trigonal V2Nb3TaC3 (P3m1, no. 156), neutral niobium on the tantalum site, 36-atom supercell by PBEsol → density of states N(E) averaged over approximately EF ± 0.4 eV 0.566 states/eV per atom
tetragonal Co4Ca2Ge3P (P4mm, no. 99), neutral missing cobalt atom (next to 4 Ge), 40-atom supercell by vdW-DF-C09 → density of states N(E) averaged over approximately EF ± 0.4 eV 0.642 states/eV per atom, spin polarization near EF 5.52 %, net spin magnetic moment per cell 2.26 μ_B, maximum local spin moment 0.308 μ_B
CoPtO2 delafossite by PBEsol → density of states N(E) averaged over approximately EF ± 0.4 eV 0.250 states/eV per atom
monoclinic Pd8Pt4Ba (C2/m, no. 12), neutral platinum on the palladium site (14-fold site), 26-atom supercell by r2SCAN → density of states N(E) averaged over approximately EF ± 0.4 eV 1.146 states/eV per atom
rhombohedral Sc3C (R-3m, no. 166), neutral missing carbon atom, 36-atom supercell by LDA → density of states N(E) averaged over approximately EF ± 0.4 eV 1.288 states/eV per atom
rhombohedral Al8ZnNi6 (R-3, no. 148) by rMS-RPBEl → density of states N(E) averaged over approximately EF ± 0.4 eV 0.319 states/eV per atom
tetragonal GaSrSi (I41md, no. 109) by PBEsol → density of states N(E) averaged over approximately EF ± 0.4 eV 0.429 states/eV per atom
tetragonal AlPt5Si (P4/mmm, no. 123), cadmium substituting for aluminum, 1 out of 4 by PBEsol → density of states N(E) averaged over approximately EF ± 0.4 eV 0.503 states/eV per atom
Mn2AsSb (P-6m2), Bi substituting for Sb, 16.7% Bi by PBEsol → density of states N(E) averaged over approximately EF ± 0.4 eV 0.749 states/eV per atom, spin polarization near EF -27.68 %, net spin magnetic moment per cell 32.92 μ_B, maximum local spin moment 2.818 μ_B
tetragonal TaSiC2 (P-4m2, no. 115) by LDA → density of states N(E) averaged over approximately EF ± 0.4 eV 0.287 states/eV per atom
tetragonal ZnCu2CaBa2O6 (P4/mmm, no. 123), neutral missing oxygen atom (5-fold site), 48-atom supercell by r2SCAN → density of states N(E) averaged over approximately EF ± 0.4 eV 0.124 states/eV per atom
monoclinic Pd2SeS3 (P21, no. 4), arsenic substituting for selenium, 1 out of 4 by rVV10 → density of states N(E) averaged over approximately EF ± 0.4 eV 0.292 states/eV per atom
rhombohedral PtY8Se3S4 (R-3m, no. 166) by r2SCAN → density of states N(E) averaged over approximately EF ± 0.4 eV 0.448 states/eV per atom
orthorhombic Ga2In2V (Fmmm, no. 69) by r2SCAN → density of states N(E) averaged over approximately EF ± 0.4 eV 0.526 states/eV per atom, spin polarization near EF -34.07 %, maximum local spin moment 0.868 μ_B, ΔE_mix vs. Im-3m VGa4 and Im-3m VIn4 14.94 meV atom⁻¹
tetragonal Ta3B2 (P4/mbm, no. 127) by HSE06 → density of states N(E) averaged over approximately EF ± 0.4 eV 0.222 states/eV per atom
hexagonal NbW2TiSe8 (P-6m2, no. 187) by LDA → density of states N(E) averaged over approximately EF ± 0.4 eV 0.383 states/eV per atom
hexagonal Au2InSb (P-6m2, no. 187) by r2SCAN → density of states N(E) averaged over approximately EF ± 0.4 eV 0.341 states/eV per atom
orthorhombic WNb2TaS8 (Pmm2, no. 25) by r2SCAN+D3(BJ) → density of states N(E) averaged over approximately EF ± 0.4 eV 0.500 states/eV per atom
orthorhombic RuTi2HfO8 (Pmmm, no. 47) by r2SCAN (remark: not the ground state) → density of states N(E) averaged over approximately EF ± 0.4 eV 0.125 states/eV per atom, spin polarization near EF -96.50 %, maximum local spin moment 1.255 μ_B
rhombohedral EuRbO2 (R-3m, no. 166), neutral missing rubidium atom, 28-atom supercell by PBEsol → density of states N(E) averaged over approximately EF ± 0.4 eV 0.995 states/eV per atom, spin polarization near EF 100 %, net spin magnetic moment per cell 41 μ_B, maximum local spin moment 6.041 μ_B
orthorhombic AlGa4Y (Pmma, no. 51), neutral native aluminum interstitial, 48-atom supercell by PBEsol → density of states N(E) averaged over approximately EF ± 0.4 eV 0.358 states/eV per atom
WNbS2Te2, phosphorus substituting for sulfur (next to 2 Nb and 1 W) in a sheet, 1 out of 12 by PBEsol (remark: doubtful: the cells may differ in a second way, such as a distortion that only some of them made, so their differences needn't come from the stated change) → density of states N(E) averaged over approximately EF ± 0.4 eV 0.515 states/eV per atom
triclinic Zn11PdCa (P-1, no. 2), copper substituting for zinc (next to 1 Ca, 1 Pd and 12 Zn), 1 out of 22 by r2SCAN → density of states N(E) averaged over approximately EF ± 0.4 eV 0.318 states/eV per atom
cubic SnPd7 (Fm-3m, no. 225), arsenic substituting for tin, 1 out of 4 by r2SCAN → density of states N(E) averaged over approximately EF ± 0.4 eV 1.096 states/eV per atom
SrSn4 (C2/c) by PBEsol → density of states N(E) averaged over approximately EF ± 0.4 eV 0.469 states/eV per atom
cubic Cu3SbS4 (P-43m, no. 215), zinc substituting for copper, 1 out of 12 by BEEF-vdW → density of states N(E) averaged over approximately EF ± 0.4 eV 0.321 states/eV per atom
triclinic Pd3As (P1, no. 1), phosphorus substituting for arsenic, 1 out of 8 by HSE06 → density of states N(E) averaged over approximately EF ± 0.4 eV 0.323 states/eV per atom
Ag4Zn5 (I4/mmm), In substituting for Zn (next to 4 Ag and 8 Zn), 1 in 15 by PBEsol → density of states N(E) averaged over approximately EF ± 0.4 eV 0.237 states/eV per atom
cubic Cu7Cr (Fm-3m, no. 225), zinc substituting for copper (next to 2 Cr and 10 Cu), 1 out of 28 by PBEsol → density of states N(E) averaged over approximately EF ± 0.4 eV 0.375 states/eV per atom, spin polarization near EF -0.60 %, net spin magnetic moment per cell 15.65 μ_B, maximum local spin moment 3.228 μ_B
orthorhombic IrMg6 (Cmcm, no. 63), neutral interstitial carbon atom, 42-atom supercell by PBEsol → density of states N(E) averaged over approximately EF ± 0.4 eV 0.428 states/eV per atom
Y5HfP6 (C2/m) by PBEsol → density of states N(E) averaged over approximately EF ± 0.4 eV 0.173 states/eV per atom, Hill shear modulus 69.13 GPa, Hill Young's modulus EH 169.0 GPa, Poisson's ratio from the Hill-averaged bulk and shear moduli 0.222, longitudinal acoustic velocity (polycrystalline average) 6.030 km/s, isotropic aggregate VS 3.604 km/s
Ge2MnSe4 (R-3m), Re substituting for Mn, 1 in 4 by BEEF-vdW → density of states N(E) averaged over approximately EF ± 0.4 eV 0.408 states/eV per atom, spin polarization near EF 20.24 %, net spin magnetic moment per cell 9.346 μ_B, maximum local spin moment 3.457 μ_B